Computed values

O2 adsorbate on a fluorinated m-HfO2(-111) slab, 18.3 F atoms/nm² (undissociated, 0.76 molecules/nm²) was studied in r2SCAN+rVV10 (remark: not checked against measurements; the surface is metastable, as it has a lower form), where its adsorption energy (negative if bound) equals -0.18 eV.

Within vdW-DF2, CH3F on unpassivated TiN(100) (undissociated, 0.86 molecules/nm²) (remark: the same calculation in r2SCAN+rVV10 missed its lab check; the program warned about an electronic state) is found to have an adsorption energy (negative if bound) of -0.41 eV.